Simulation summary

K2NaCl3 in I4/mmm, -1% biaxial strain in the (001) plane by PBE+D3(BJ) → direction-averaged hole mass mh (harmonic mean) 1.820 m_0, total energy per atom referenced to zero strain 1.233 meV per atom, avg. in-plane stress (+ = tension) -0.571 GPa
MoWSe6 in P4/mmm by revTPSS (remark: doubtful: it includes the strain energy of another functional's geometry) → formation energy per atom 0.24 eV atom⁻¹
Al4P2AsSb in Pmm2, +2% [010] uniaxial strain, lateral dimensions fixed by SevenNet-l3i5 (machine-learned potential) → total energy per atom referenced to zero strain 3.251 meV per atom, stress along the uniaxial loading direction (positive for tension) 2.170 GPa
LiGaS2 in R3m by revPBE+D3(BJ) → electron effective mass m* 0.21 m_0
SnSi2O6 in C222 by PBE → electron effective mass m* 0.63 m_0
Mg3Pb2SiCl18, sheet by PBEsol → formation energy per atom -1.23 eV atom⁻¹
PbZn3Te4 in P6_3mc by PBEsol (remark: doubtful) → direction-averaged hole mass mh (harmonic mean) 0.478 m_0
In3ScO6 in R3, biaxial ε∥ = +3%, (0001) plane by PBE → computed Eg 1.89 eV
potassium tetrathioantimonate in Cmc2_1 by HSE06@PBE → computed Eg 3.22 eV
Fe2BaF8 in I422 by PBE+U → maximum site-projected spin moment 4.400 μ_B
Cd2ZnMg3S3Se3 in Cm by PBE → direction-averaged hole mass mh (harmonic mean) 0.414 m_0
SnWO4 in Pnna, +2.4% (010) biaxial strain, out-of-plane dimension fixed by r²SCAN → total energy per atom referenced to zero strain 7.452 meV per atom, avg. in-plane stress (+ = tension) 3.771 GPa
AgZr3 in Pm-3m by r²SCAN → lowest zone-centre optic mode frequency (negative when imaginary) 102.0 cm^-1
NbTaP2 in Imm2, biaxial ε∥ = -1.2%, (010) plane by PBE → unit-cell edge length a 3.293 Å, length of lattice vector b 3.382 Å, c-axis length 11.29 Å, crystal density 8.872 g/cc, mean distance to the closest neighbouring atom 2.523 Å, shortest Ta nearest-neighbour distance 2.531 Å
GaBP2 in P3m1, biaxial ε∥ = -1%, (0001) plane by PBEsol (remark: doubtful: the gap is so narrow that the bands may be crossed or inverted) → computed lowest direct band-gap energy E_dir 1.079 eV
ZnMgO2 in C2/m, biaxial ε∥ = +1.5%, (001) plane by PET-MAD-S 1.6 (machine-learned potential) → total energy per atom referenced to zero strain 4.039 meV per atom, avg. in-plane stress (+ = tension) 4.372 GPa
AlB3N4 in C2/m, +1% (001) biaxial strain, out-of-plane dimension fixed by LDA → computed Eg 2.66 eV
gahnite (zinc aluminate) by SevenNet-l3i5 (machine-learned potential) → lowest zone-centre optic mode frequency (negative when imaginary) 184.7 cm^-1
PdTiZr2Si4 in Pm by PET-MAD-S 1.6 (machine-learned potential) → VRH shear modulus G 54.07 GPa, isotropic Young's modulus in the Voigt–Reuss–Hill (VRH) scheme 138.5 GPa
TlPbCr2F9 in C2/c by r²SCAN → maximum site-projected spin moment 2.860 μ_B
ZrHf3CN3 in Amm2 by PBE → density of electronic states g(E) within roughly 0.2 eV on either side of the Fermi level 0.281 states/eV per atom
Ca4BiI5 in I4/mmm by PET-OMAD-S+D3(BJ) (machine-learned potential) → V/N 37.8 Å³/atom
BaCaTi2O6 in I-42m, +3.6% biaxial strain in the (100) plane by optB88-vdW → computed Eg 1.95 eV
zinc germanium dinitride in R3m, external pressure of 5 GPa by PBEsol → unit-cell edge length a 3.153 Å, c-axis length 15.61 Å, crystal density 6.156 g/cc, mean distance to the closest neighbouring atom 1.858 Å, maximum first-shell bond length around nitrogen 2.049 Å, relative volume change -2.835 %
anatase TiO2 in I41/amd, at 6 GPa by GFN1-xTB (tight binding) → H − H_fluorite -259.8 meV per atom
Sb2Se3 in Pnma, -1.5% uniaxial strain along [001], other dimensions held by HSE06@PBE → computed Eg 1.11 eV [experimental value: unstrained Sb2Se3 (Pnma): band gap = 1.18 eV (298 K)]
Ge5SiN8 in I-4, -1.5% biaxial strain in the (100) plane by PBEsol → c-axis length 6.615 Å, crystal density 5.493 g/cc, mean distance to the closest neighbouring atom 1.801 Å, shortest Ge nearest-neighbour distance 1.826 Å, maximum first-shell bond length around germanium 1.859 Å, strain along the (100) plane normal 1.766 %
buetschliite (CaK2C2O6), biaxial ε∥ = -1.5%, (0001) plane by SCAN → electron effective mass m* 0.77 m_0
Co3Pd in C2/m, +1.5% biaxial strain in the (001) plane, other dimensions held by optB88-vdW → total magnetic moment per atom 1.35 μB per atom
Ta7ZrC8 in P2/m by PBEsol → V/N 11.2 Å³/atom
HfAu4S4 in I-42m by HSE06 → computed lowest direct band-gap energy E_dir 0.683 eV
silver cobaltite in R-3m by r²SCAN → computed lowest direct band-gap energy E_dir 0.871 eV